First-principles data

We ran DFT (PBEsol) on Hf4NbN5 [Immm] and found that its D(E) averaged from about 0.2 eV below to about 0.2 eV above EF is 0.345 states/eV per atom. We ran DFT-LDA on In2Sb2SeTe5 [Cm, #8] and found that its average volume per atom is 29.9 Å^3/atom. When CdHgSeTe [Pmm2, #25] (-3% biaxial strain in the (001) plane, other dimensions held) is calculated with PBEsol+SOC, the strain energy per atom is 19.61 meV per atom and the average in-plane stress (tensile positive) is -3.448 GPa. When Zn2SnSiO6 [R3] is calculated with DFT (PBE), the calculated minimum direct band gap is 2.105 eV. We ran MACE-MPA-0 (machine-learned potential) on RuIrO4 [P2_1/c, #14] (-1.5% biaxial strain in the (001) plane) and found that its average volume per atom is 9.9 Å^3/atom. When MgCdZn2O4 [R3m] (+1.5% biaxial strain in the (0001) plane) is calculated with PBE+D3, the CBM effective mass is 0.16 m₀. We ran MACE-MPA-0 (machine-learned potential) on Sc3In2N5 [C2/m, #12] and found that its Hill shear modulus is 110.6 GPa and its VRH Young's modulus is 273.3 GPa. When an isolated sheet of GeSSe (+1.5% biaxial strain in its plane) is calculated with DFT (PBE) (remark: doubtful), the conduction band minimum below the vacuum level is 6.01 eV.